First-principles data

Calculations on Sc on Hf's site next to Ta on Hf's site in monoclinic HfO2 [P21/c] (charge -1, spin 1/2, about C1 symmetry, nucleus: Hf with 7 O at 2.01 to 2.27 Å, 4.01 Å from the atom with the most spin) with PBEsol on HSE06 geometries yield a net spin on the atom (in its Voronoi cell) of 0.005 electrons.

Calculations on a Zn_Si center in 3C-SiC [F-43m] (3C polytype, charge -1, spin 1/2, about C3v symmetry, nucleus: C with 3 Si at 1.82 to 1.84 Å and 1 Zn at 2.01 Å, 3.36 Å from the atom with the most spin, mean of 3 alike) with r²SCAN on HSE06 geometries yield a net spin on the atom (in its Voronoi cell) of 0.048 electrons.

With r²SCAN on HSE06 geometries, we obtain for the (Cr_i–Zn_Si) defect complex in diamond cubic Si [Fd-3m] (charge 0, spin 2, about Cs symmetry, nucleus: Si with 4 Si at 2.33 to 2.41 Å and 1 Cr at 2.55 Å, 2.55 Å from the atom with the most spin) a net spin on the atom (in its Voronoi cell) of 0.064 electrons.

With r²SCAN on HSE06 geometries, we obtain for the (V_O–Zr_La) defect complex in hexagonal La2O3 [P-3m1] (charge +2, spin 1/2, on the O site with 4 La at a mean 2.39 Å, about C3v symmetry, nucleus: La with 7 O at 2.35 to 2.93 Å, 3.82 Å from the atom with the most spin, mean of 6 alike) a net spin on the atom (in its Voronoi cell) of 0.002 electrons.

With DD-PBE0 on HSE06 geometries, we obtain for Sr on Hf's site next to Sr on Hf's site in HfZrO4 [Pc] (polar orthorhombic phase, Hf and Zr in alternate (001) planes, charge -1, spin 1/2, about C1 symmetry, nucleus: Hf with 7 O at 2.03 to 2.22 Å, 2.11 Å from the atom with the most spin) (remark: this charge is never the stable one) a net spin on the atom (in its Voronoi cell) of -0.012 electrons.

Calculations on a Hg_Si center in zinc-blende SiGe [F-43m] (an ordered alloy, charge +1, spin 3/2, about Td symmetry, nucleus: Si with 4 Ge at 2.40 Å, 6.8 Å from the atom with the most spin, mean of 12 alike, the higher in isotropic coupling's size of 2 such) with PBEsol on HSE06 geometries (remark: the ground state is unsure; probably depends on the cell's size; sensitive to the k-mesh) yield a net spin on the atom (in its Voronoi cell) of 0.005 electrons.